Computed values

In2Ga3NAs4 (space group R3m) was studied in DFT (PBEsol), where its bulk modulus B_0 equals 71 GPa. Within DFT (PBEsol), HfWPt4 (space group Pmmm) is found to have a frequency of the lowest Γ-point optical mode (negative values denote imaginary frequencies) of 75.63 cm⁻¹. InGaAlBSb4 (space group Pm) was studied in DFT (PBEsol), where its bulk modulus B_0 equals 55 GPa. WMo3S8 (space group P-6m2) was studied in PET-OMAD-S+D3(BJ) (machine-learned potential), where its polycrystalline shear modulus in the Voigt-Reuss-Hill approximation equals 52.00 GPa, its Young's modulus (Voigt–Reuss–Hill average) equals 128.6 GPa, its elastic constant C11 equals 247.2 GPa, its elastic constant C12 equals 67.55 GPa, its elastic constant C13 equals 21.25 GPa and its elastic constant C33 equals 101.5 GPa. Within DFT (LDA), La2CdCuSi2 (space group P-6m2) is found to have an E_f of -0.5 eV per atom. Within DFT (r2SCAN), AlInN2 (space group P-4m2) (+3% uniaxial strain along [100]) is found to have a total (electronic + ionic) dielectric constant of 10. Within DFT (PBEsol), LaAgOSe (space group P4/nmm) is found to have a frequency of the lowest Γ-point optical mode (negative values denote imaginary frequencies) of 46.73 cm⁻¹. BaAg2TiF8 (space group P2/m) (+0.75% biaxial strain in the (100) plane) was studied in DFT (r2SCAN), where its energy difference ΔE with respect to the unstrained lattice equals 0.457 meV atom⁻¹ and its mean in-plane normal stress in the tension-positive convention equals 0.610 GPa.